Mo<sub>6</sub>Fe<sub>6</sub>C [Fd-3m, No. 227] | r²SCAN | atomic volume 12.9 Å^3/atom
In<sub>5</sub>Ga<sub>4</sub>Bi<sub>2</sub> [C2/m, No. 12] | r²SCAN | E<sub>F</sub>-referenced center of mass of the occupied Ga 4p partial DOS -3.54 eV | Bi 6s orbital occupancy per atom 1.8 | E<sub>F</sub>-referenced center of mass of the occupied Bi 6s partial DOS -10.63 eV | Bi 6p orbital occupancy per atom 3.1 | E<sub>F</sub>-referenced center of mass of the occupied Bi 6p partial DOS -2.64 eV
Rh<sub>2</sub>IrO<sub>6</sub> [Pnnm, No. 58] | r²SCAN | imaginary part of the dielectric constant due to interband transitions at 3 eV 6.4 | imaginary part of the dielectric constant due to interband transitions at 5 eV 7.1
Mn<sub>2</sub>IrPt<sub>5</sub> [Pbam, No. 55] | r²SCAN | DOS at the Fermi level (SOC included) 0.67 per eV per atom | cohesive energy per atom with spin-orbit coupling (SOC) 5.25 eV per atom
MgNiVO(PO<sub>4</sub>)<sub>2</sub> [Pnma, No. 62] | r2SCAN+U shifted to the HSE06 gap | zero-frequency electronic refractive index 1.78 | clamped-ion dielectric permittivity ε(∞) 3.18 | refractive index at a wavelength of 589 nm 1.82 | long-wavelength birefringence 0.081 | Δn(589 nm) 0.096 | Abbe number (ν<sub>d</sub>) 33
BaCr<sub>4</sub>Sb<sub>2</sub>O<sub>12</sub> [I4/m, No. 87] | r2SCAN+U shifted to the HSE06 gap | threshold energy for direct absorption of 1 per micrometer 4.85 eV | theoretical blueshift of the absorption onset from the bandgap 0.17 eV | threshold energy for direct absorption of 10 per micrometer 5.21 eV | α at 589 nm (direct transitions only) 0.00 per μm | ideal solar cell efficiency for a 0.5 μm thick absorber with direct absorption only 0.0 %
FeNiIr<sub>6</sub> [P4/mmm, No. 123] | r²SCAN | electric field gradient V<sub>zz</sub> at Fe 0.87 ×10²¹ V/m² | EFG asymmetry parameter η at the Fe site 0.83 | electric field gradient V<sub>zz</sub> at Ni 0.84 ×10²¹ V/m² | EFG asymmetry parameter η at the Ni site 0.65 | magnitude of the Ni quadrupole coupling constant 3.27 MHz | max. NQR freq. (Ni) 1.75 MHz
SmYS<sub>2</sub>Cl<sub>2</sub> [Pmm2, No. 25] | r2SCAN+rVV10 shifted to the HSE06 gap | zero-frequency electronic refractive index 2.10 | clamped-ion dielectric permittivity ε(∞) 4.39 | refractive index at a wavelength of 589 nm 2.18 | long-wavelength birefringence 0.175 | Δn(589 nm) 0.221 | Abbe number (ν<sub>d</sub>) 18
MgNiTi<sub>2</sub>O<sub>6</sub> [R3, No. 146] | r2SCAN+U shifted to the HSE06 gap | zero-frequency electronic refractive index 2.15 | clamped-ion dielectric permittivity ε(∞) 4.60 | refractive index at a wavelength of 589 nm 2.21 | long-wavelength birefringence 0.139 | Δn(589 nm) 0.155 | Abbe number (ν<sub>d</sub>) 25
Ti6TaPt5 [P2/m] | r²SCAN | average Bader volume per Ti atom 9.8 Å^3 | average Bader volume per Ta atom 18.9 Å^3 | average Bader volume per Pt atom 22.4 Å^3
V<sub>4</sub>W<sub>3</sub>Mo<sub>4</sub> [I4/mmm, No. 139] | r²SCAN | bare plasma frequency ω<sub>pl</sub> 6.16 eV | √⟨v_F²⟩ 6.13 ×10⁵ m/s | figure of merit ρ<sub>0λ</sub> 9.06 ×10⁻¹⁶ Ω m² | lowest Drude plasma frequency 5.31 eV | largest principal plasma frequency 6.54 eV | ρλ along the most favorable axis 8.01 ×10⁻¹⁶ Ω m²
Y<sub>2</sub>PtSi<sub>2</sub> [P4/mbm, No. 127] | r²SCAN | Si–Si nearest-neighbor distance 2.46 Å | shortest Pt–Si bond length 2.52 Å | shortest Y–Si bond length 2.88 Å